DFT results

## Zr4CoRu3Si4 (zirconium cobalt ruthenium silicide) in No. 2
PBEsol results
remark: doubtful: it relaxed to a cell whose proportions differ from the given one's by over 8%
volume: 15.5 Å³ per atom